| Crystal | Space group | System | Theory | Remark | Isotropic ²⁹Si hyperfine coupling a [MHz] | Axial ²⁹Si hyperfine coupling b (A∥ = a + 2b) [MHz] |
|---|---|---|---|---|---|---|
| alpha-quartz SiO2 | P3221 | S_O defect, charge +1, spin 1/2, about C1 symmetry, nucleus: Si with 3 O at 1.58 to 1.59 Å and 1 S at 2.17 Å, 2.17 Å from the atom with the most spin, mean of 2 alike | PBEsol on HSE06 geometries | the isotropic part lacks core polarization | 18.6 | 0.37 |
| Si | - | Rh_Si defect, charge 0, spin 1/2, about C3v symmetry, nucleus: Si with 4 Si at 2.35 to 2.36 Å, 5.88 Å from the atom with the most spin, mean of 3 alike | PBEsol on HSE06 geometries | sensitive to the k-mesh; the isotropic part lacks core polarization | -7.90 | -1.44 |
| beta-Si3N4 | P63/m | nearest-neighbor Vac_N–Si_N pair, charge -3, spin 1/2, on the N site with 3 Si at a mean 1.74 Å and the N site with 3 Si at a mean 1.74 Å, about C1 symmetry, nucleus: Si with 3 Si at 2.18 to 2.20 Å, part of the defect, 3.39 Å from the atom with the most spin | PBEsol on HSE06 geometries | the isotropic part lacks core polarization | 11.5 | 1.66 |
| 4H-SiC | P63mc | Cr_Si defect, 4H polytype, charge -1, spin 3/2, on the quasi-cubic site of Si, about Cs symmetry, nucleus: Si with 4 C at 1.85 to 1.89 Å, 3.08 Å from the atom with the most spin, mean of 4 alike | r2SCAN on HSE06 geometries | the isotropic part lacks core polarization | -17.7 | -0.76 |